DFT results

With RPBE, we obtain for the Σ5(670)/(9-20)[001] asymmetric tilt GB in fcc Al (remark: not checked against measurements) a work of separation of 1.36 J m-2.
Calculations on the Σ5 (430)/(100)[001] asymmetric tilt grain boundary in rock-salt MgO with HSE06 (remark: not checked against measurements) yield a work of separation of 1.02 J m-2.
Calculations on the (32-52) TB in h.c.p. Ru with PBEsol (remark: not checked against measurements) yield a work of separation of 5.46 J m-2.
With r2SCAN, we obtain for the diamond-cubic C Σ17 (410)/[001] symmetric tilt GB (remark: not checked against measurements) a work of separation of 7.34 J m-2.